First-principles data

Nb7Ir6 (space group R-3m), (10-11) surface, 13.4 Å film / v2-sregTM / WF: 4.47 eV
V2NAs (space group P63/mmc), Nb(V), substitution level 1/16 / r2SCAN+D3(BJ) / substitutional energy: 0.22 eV